DFT results

Task: estimate the PBEsol result for Pb2GeSiO8 (Pm).
Answer: volume 11 A^3/atom